With r²SCAN, we obtain for Au₃SbO₆ (#65) a D(E) averaged from about 0.2 eV below to about 0.2 eV above E_F of 0.340 states/eV per atom.

Calculations on MgZr4InC2 (P-6m2) with HSE yield a D(E) averaged from about 0.2 eV below to about 0.2 eV above E_F of 0.399 states/eV per atom.